{"compound": "hexagonal TiCuAl(11-20) surface", "space_group": "No. 187", "system": "8.4 Å thin film", "method": "r2SCAN", "surface energy γ [J/m²]": 2.01}
{"compound": "RhPdGa", "space_group": "I4mm", "system": "(100) surface, 11.6 Å film", "method": "r2SCAN", "surface energy γ [J/m²]": 2.01}
{"compound": "hexagonal Y3PtPd2In3(10-10) surface", "space_group": "No. 189", "system": "6.6 Å thin film", "method": "PBEsol", "surface energy γ [J/m²]": 1.44}
{"compound": "monoclinic Gd2Si2O7(010) surface", "space_group": "No. 14", "system": "11.0 Å thin film", "method": "MACE-MPA-0+D3(BJ) (machine-learned potential)", "surface energy γ [J/m²]": 1.31}
{"compound": "orthorhombic NbRh(100) surface", "space_group": "No. 51", "system": "20.4 Å thin film", "method": "LDA", "remark": "doubtful: it includes the strain energy of another functional's geometry", "surface energy γ [J/m²]": 2.59}
{"compound": "orthorhombic In2BiTe(001) surface", "space_group": "No. 63", "system": "6.1 Å thin film", "method": "PBEsol", "surface energy γ [J/m²]": 0.20}
{"compound": "orthorhombic YPt2Ge(110) surface", "space_group": "No. 62", "system": "7.6 Å thin film", "method": "MACE-MPA-0 (machine-learned potential)", "surface energy γ [J/m²]": 1.12}
{"compound": "hexagonal Ti4SnN2O(11-20) surface", "space_group": "No. 187", "system": "4.6 Å thin film", "method": "HISS", "remark": "doubtful: it includes the strain energy of another functional's geometry", "surface energy γ [J/m²]": 1.81}
{"compound": "cubic Rb2NbCl6(111) surface", "space_group": "No. 225", "system": "23.0 Å thin film", "method": "PET-OMAD-S (machine-learned potential)", "surface energy γ [J/m²]": 0.07}
{"compound": "tetragonal Ca3AgIn2(110) surface", "space_group": "No. 123", "system": "10.5 Å thin film", "method": "rev-vdW-DF2", "remark": "doubtful: it includes the strain energy of another functional's geometry", "surface energy γ [J/m²]": 0.72}
{"compound": "B2 ScPt", "space_group": "Pm-3m", "system": "(110) surface, 11.5 Å film", "method": "PBEsol", "surface energy γ [J/m²]": 1.29}
{"compound": "tetragonal ordered Sr0.5Ca0.5Si2(100) surface", "space_group": "No. 119", "system": "6.5 Å thin film", "method": "HSE03+SOC", "remark": "doubtful: it includes the strain energy of another functional's geometry", "surface energy γ [J/m²]": 0.84}